Simulation summary

[DFT (PBEsol)] SrCaLa4C2Sn2 (I4/mmm) (remark: doubtful: the cell and its end members may not have kept one structure): energy of mixing from CaLa2CSn and SrLa2CSn in the P4/mmm structure = 2.355 meV/atom